DFT results

At the r2SCAN, quasi-harmonic to first order level, N4 Sc1 Ti3 (R$\bar{3}$m) shows an average linear CTE at 300 K (r2SCAN) of 7.3 ×10⁻⁶ K⁻¹, a r²SCAN mean coefficient of linear thermal expansion (CLTE) between 300 and 1000 K of 8.93 ×10⁻⁶ K⁻¹, an average Grüneisen parameter at 300 K (r2SCAN) of 1.87 and a (∂P/∂T)_V at 300 K (r2SCAN) of 5.84 MPa/K. In experiments on O3 Sc2 (Ia-3), the band gap is 6.0 eV (approximate). At the HSE06 level, O3 Sc2 (R$\bar{3}$c) shows a computed E$_g$ (direct) of 6.18 eV. According to r2SCAN+rVV10, Ba5 Bi3 F1 (Pnma) has a mean atomic volume of 39.9 A^3/atom. At the full matrix elements in PBEsol, on HSE06's bands level, chalcopyrite AgAlTe$_2$ shows a full-matrix-element electron mobility of 1300 cm² V⁻¹ s⁻¹ and a full-matrix-element hole mobility of 180 cm² V⁻¹ s⁻¹. According to the Boltzmann equation for a metal (on r2SCAN's electron-phonon coupling, with PBEsol's spin-orbit correction), Ca1 Ga1 Pt1 (Pnma) has a r2SCAN electron mean free path at 300 K, including any spin-orbit correction of 4.8 nm, a resistivity due to phonon scattering at 300 K, calculated with the r2SCAN functional and any correction for spin-orbit interaction of 42.26 uOhm cm, an electrical resistivity of a square nanowire 8 nm wide at 300 K (r2SCAN, with any SOC correction) of 37.9 uOhm cm, a Drude relaxation time at 300 K (r2SCAN, with any spin-orbit correction) of 8.7 fs, a ratio of the largest to the smallest principal resistivity of 3.01 and a phonon-limited electrical resistivity at 300 K in the lowest-resistivity direction of 27.25 uOhm cm. At the r2SCAN level, In4 S8 Sb1 (F$\bar{4}$3m) shows a density of 4.37 g/cm³, an energy relative to competing phases of 115 meV atom⁻¹, a crystal binding energy relative to isolated atoms of 3.29 eV atom⁻¹ and a density of states at the Fermi level of 0.13 per eV per atom. At the r2SCANh level, CaGe4O9 (C2) (remark: without LO-TO splitting) shows an ω$_{max}$(Γ) of 925 cm⁻¹. At the phonons at Γ and the response to a field (r2SCAN+rVV10) level, InSe (P63mc) (temperature: 600, bands: hse06, carriers: electrons, doping: 19) shows a static dielectric constant ε$_s$ (AMSET input) of 9.6 and a ħω_po of 26 meV. According to DD-RSH-CAM with spin-orbit coupling, Cd4Al6O12Te (I-43m) has a computed DD-RSH-CAM E$_g$(min. direct) − E$_g$(fundamental) of 0.00 eV. According to r2SCAN, Mg1 Se4 Y2 (Fd$\bar{3}$m) has a bulk modulus K of 56 GPa. According to PBEsol, Mg2ScCr3S8 (R-3m) (temperature: 300) has a τ$_{4ph}$⁻¹/τ$_{tot}$⁻¹ of heat-carrying modes (300 K, BTE, PBEsol) of 7.9 % and a MFP above which phonons contribute half of κ$_L$ at 300 K from the Boltzmann transport equation with PBEsol of 128.4 nm. At the Meep, on r2SCAN+U with the gap of HSE06 level, O5 Ti2 V1 (C2/c) (gap: HSE06, wavelength: 193, period: 100, width: 30, height: 300) (remark: a lower bound) shows an extinction ratio of the wire grid at 193 nm of 59.1 dB.